{"compound": "amorphous In-Ga-Zn oxide (In:Ga:Zn = 1:1:4)", "system": "Zn atom (bonded to 4 O; 3.76 Å from the defect) at an O vacancy (charge 0; the missing O was bonded to 4 Zn; nearest metals Zn at 1.6 Å, Zn at 1.9 Å, Zn at 1.9 Å, Zn at 3.0 Å and In at 3.6 Å)", "method": "LAK on r²SCAN geometries", "remark": "such values missed their lab check; a learned potential made the glass", "quadrupole coupling C_Q of ⁶⁷Zn [MHz]": 38.5}
{"compound": "Si0.5Ge0.5(100)-(2×1), with one H on each dimer atom, then modified (added HF: 3.3 per nm²)", "system": "recoil ejection of GeHSiF3 from the surface, kick along the outward normal to the group GeHSiF3 as a whole, which has 2 Ge-Ge bonds to the surface and whose Ge lies 3.13 Å below the highest atom, 1.22 nm² cell at 0 K, one trajectory after a recoil of 6.279 eV", "method": "r²SCAN molecular dynamics", "force pulling the GeHSiF3 back (at 316.3 fs) [eV/Å]": 0.09}
{"compound": "clean (110)-oriented InP surface", "system": "surface In atom (bonded to 3 P, and to C of the adsorbate; level with the adsorbate-free surface's top heavy atom) beside the adsorbed product of the step InMe3 → InMe2* + Me*, 0.68 nm⁻² coverage", "method": "HSE06 ΔSCF on r²SCAN+rVV10 geometries", "remark": "its lab check passed, but had no case like this; the product may have lower forms", "core-level In 3d5/2 binding-energy shift (relative to the substrate's own line) [eV]": -0.39}
{"compound": "amorphous In-Ga-Zn-O (In:Ga:Zn = 2:1:3)", "system": "Zn atom (bonded to 4 O; 3.46 Å from the defect) at an O vacancy holding one H (charge +1; as H on metal; the missing O was bonded to 1 In, 1 Ga and 2 Zn; nearest metals Zn at 1.8 Å, Zn at 1.9 Å, In at 2.2 Å, Ga at 2.3 Å and Zn at 3.4 Å)", "method": "r²SCAN", "remark": "not checked against measurements; a learned potential made the glass; without the cell's charged background, about 0.2 eV higher per unit of positive charge; with the core hole its sign may differ", "initial-state Zn 1s binding-energy shift (relative to its element's mean in the defect-free film) [eV]": -0.19, "initial-state Zn 1s binding-energy shift (relative to the same atom without the defect) [eV]": 0.04}
{"compound": "Tm:Hf0.5Zr0.5O2 in the antipolar Pbca phase, 12.5 cation% Tm, with compensating V_O on 3.12% of O sites", "system": "no applied stress, one SQS realization with cell contents Hf14Zr14Tm4O62", "method": "DFT-LDA", "remark": "not checked against measurements", "energy relative to the polar Pca21 phase [meV per formula unit]": -0.2}
{"compound": "second reaction intermediate for cleavage of the Si–N bond in Si(OH)3-NH2 (silicon nitride cluster model) by HF2⁻ in aqueous solution", "system": "no further explicit waters, etchant at 1 mol/L, associative path; at this point: adduct", "method": "ωB97M-V/SMD//B3LYP-D4", "Si-N Wiberg bond order (bond to the leaving group)": 0.40, "intrinsic atomic orbital charge on the central Si [e]": 1.90, "intrinsic atomic orbital charge on the leaving N [e]": -0.77, "Si-F Wiberg bond order (new bond)": 0.50}
{"compound": "(101)-oriented α-cristobalite SiO2 with a single-silanol surface concentration of 4.9 × 10¹⁴ cm⁻²", "system": "Cl atom (in C2H6ClO3Si; bonded to Si) of the adsorbed product of the step O-SiMe2Cl* + O3 → O-SiMeCl(OOOMe)* (earlier: SiMe2Cl2 binds at O-H and loses Cl as HCl), 0.61 nm⁻² coverage", "method": "r²SCAN+rVV10", "remark": "the product may have lower forms", "bond length Cl-Si [Å]": 2.04, "height above the adsorbate-free surface's top heavy atom [Å]": 1.5}
{"compound": "cubic Dy2O3", "system": "Pt_i center", "method": "DD-RSH-CAM", "distance from the Pt atom to its nearest neighbour, O (charge +4) [Å]": 2.03, "distance from the Pt atom to its nearest neighbour, O (charge +3) [Å]": 2.05, "distance from the Pt atom to its nearest neighbour, O (charge +2) [Å]": 2.05, "distance from the Pt atom to its nearest neighbour, O (charge 0) [Å]": 1.94, "distance from the Pt atom to its nearest neighbour, O (charge -2) [Å]": 2.48, "distance from the Pt atom to its nearest neighbour, O (charge -3) [Å]": 2.38}
{"compound": "initial complex of Ni(CH2CHCH2)2 with Ga(CH3)3 on the gas-phase ligand-exchange pathway to Ni(CH2CHCH2)(CH3) + Ga(CH2CHCH2)(CH3)2", "system": "singlet state", "method": "ωB97M-V//ωB97X-D3(BJ)", "remark": "not checked against measurements", "enthalpy at 298 K relative to the separated reactants [kJ/mol]": -20.5}
{"compound": "SiH2I adsorbed on Si-terminated CoSi2(111) precovered with 0.7 iPr-dad per nm²", "system": "1.49 nm² cell, iPr-dad: 1,4-diisopropyl-1,4-diazabutadiene", "method": "r²SCAN+rVV10//rev-vdW-DF2", "remark": "the same calculation in rev-vdW-DF2 missed its lab check on clean surfaces", "formation energy (against SiH4(g), HI(g) and H2(g)) [eV]": -2.19}
{"compound": "Sr4Zr3O10 in the Ruddlesden-Popper structure", "system": "(001)-oriented film under 0% biaxial strain, space group P21/c", "method": "HSE06 on r²SCAN+rVV10 geometries", "remark": "not checked against measurements; the Ruddlesden-Popper cell can't hold tilts that may lower it", "computed band gap [eV]": 5.4}
{"compound": "monoclinic HfO2", "space_group": "P21/c", "system": "N on O's site next to N on O's site, on the O site with 4 Hf neighbours at a mean 2.20 Å and the O site with 4 Hf neighbours at a mean 2.20 Å, net spin 1 μB at charge -1 and 0 μB at charge -2, in a metastable form at charge -2", "method": "HSE", "remark": "one charge is never the lowest (negative U); the pair isn't bound at some charges; such energies were too low in their lab check", "vertical emission energy if radiative (electron capture at charge -1) [eV]": 2.55, "vertical photoionization energy (electron release from charge -2) [eV]": 4.71}